According to r2SCAN meta-GGA, HRbS<sub>2</sub>V<sub>2</sub> [P4/mmm] has a formation energy of -1.11 eV per atom.
According to DFT (PBEsol), C<sub>2</sub>N<sub>2</sub>PdZn [Cmcm] has a formation energy of 0.27 eV per atom.
At the r2SCAN+rVV10 level, C<sub>2</sub>CsPtRb [P-3m1] shows a formation energy of -0.14 eV per atom.
At the r2SCAN meta-GGA level, TiP<sub>2</sub> (titanium diphosphide) [C2/m] shows a formation energy of -0.70 eV per atom.
At the DFT (PBE) level, Re<sub>3</sub>WZr<sub>2</sub> [P6<sub>3</sub>/mmc] shows a formation energy of -0.31 eV per atom.
According to r2SCAN meta-GGA, Ba2B6O11 [Pc] has a formation energy of -2.81 eV per atom.
At the HSE06 hybrid DFT level, Na2HfO3 [C2/m] shows a formation energy of -2.68 eV per atom.
According to r2SCAN meta-GGA, V<sub>2</sub>H (divanadium hydride) [I4<sub>1</sub>/amd] has a formation energy of -0.15 eV per atom.
According to HSE06+D3, Br<sub>6</sub>Pb<sub>5</sub>S<sub>2</sub> [C2/m] has a formation energy of -0.85 eV per atom.
According to r2SCAN meta-GGA, CrCuAlSi [P4/nmm] has a formation energy of -0.10 eV per atom.
At the r2SCAN+rVV10 level, chalcopyrite-type N<sub>2</sub>NaP shows a formation energy of -0.86 eV per atom.
According to r2SCAN meta-GGA, KCN [Cmc21] has a formation energy of 0.15 eV per atom. Experimentally, KCN (Fm-3m) has a formation enthalpy of -112 kJ/mol (298 K).
At the HSE06 hybrid DFT level, ordered Mg<sub>0.5</sub>Zn<sub>0.5</sub>Se [I-42d] shows a formation energy of -1.14 eV per atom.
At the r2SCAN meta-GGA level, Co<sub>3</sub>CrLiS<sub>5</sub> [R-3m] shows a formation energy of -0.79 eV per atom.
According to r2SCAN meta-GGA, AlFe<sub>2</sub>Mn<sub>2</sub> [I4/mmm] has a formation energy of -0.05 eV per atom.
At the vdW-DF3-opt2 level, BiBrO<sub>2</sub>Sr [P2<sub>1</sub>/m] shows a formation energy of -2.06 eV per atom.